Simulation summary

| Crystal | Symmetry | System | Theory | Remark | Result |
|---|---|---|---|---|---|
| monoclinic HfO<sub>2</sub> | - | nearest-neighbor N<sub>i</sub>–N<sub>i</sub> pair, charge +1, spin 1/2, about C1 symmetry, nucleus: Hf with 7 O at 2.05 to 2.36 Å and 1 N at 2.31 Å, 3.35 Å from the atom with the most spin | HSE | this charge is never the stable one | net unpaired spin inside the atomic Voronoi polyhedron 0.011 electrons; integrated d spin density inside the atomic PAW sphere 0.010 electrons |
| 3C-SiC | F-43m | B<sub>C</sub>, 3C polytype, charge +1, spin 1, about C3v symmetry, nucleus: C with 4 Si at 1.87 to 1.89 Å, 3.08 Å from the atom with the most spin, mean of 3 alike | r2SCAN on HSE06 geometries | the ground state is unsure | net unpaired spin inside the atomic Voronoi polyhedron 0.030 electrons |
| Si-I | - | Se<sub>Si</sub>, charge +1, spin 1/2, about Td symmetry, nucleus: Si with 4 Si at 2.35 to 2.36 Å, 3.86 Å from the atom with the most spin, mean of 12 alike | PBEsol on HSE06 geometries | - | net unpaired spin inside the atomic Voronoi polyhedron 0.006 electrons |
| β-Si3N4 | P63/m | C on Si's site next to P on Si's site, charge 0, spin 1/2, about C1 symmetry, nucleus: C with 3 N at 1.44 to 1.46 Å, part of the defect and with the most spin | r2SCAN on HSE06 geometries | - | net unpaired spin inside the atomic Voronoi polyhedron 0.661 electrons |